DFT (PBEsol) run on anatase-type stannic oxide [I4₁/amd], phosphorus-for-oxygen substitution (P(O)), 1/20 substitution finished: lattice constant c = 10.27 Å, mean distance from the doped site to its 3 nearest neighbours = 2.445 Å, change in volume per atom = 3.861 %
DFT (PBE) run on MgSeO [R3], nitrogen-for-oxygen substitution (N(O)) (site 2 of 2), 1/8 substitution (remark: doubtful) finished: lattice constant c = 9.928 Å
PBE+D3(BJ) run on beta-GaSe [P63/mmc], Sb substituting for Se, 1 in 16 (remark: doubtful) finished: lattice constant c = 15.83 Å
DFT (PBE) run on hafnium silicon selenide (HfSiSe) [P4/nmm] (remark: doubtful) finished: lattice constant c = 9.229 Å [expt.: a = 3.63, c = 8.32 Å (tetragonal)]